| Crystal | Space group | Method | Wavelength of the reflectance dip [nm] | Reflectance at the local minimum of the reflection spectrum [%] |
|---|---|---|---|---|
| tetragonal Ir2VMg | No. 123 | DFT-r2SCAN | 570 | 53 |
| Mg5IrAg4 | P4/mmm | DFT-r2SCAN | 600 | 68 |
| cubic PdCaBa3 | No. 221 | DFT-r2SCAN | 480 | 30 |
| tetragonal GaCoIr2 | No. 123 | DFT-r2SCAN | 600 | 52 |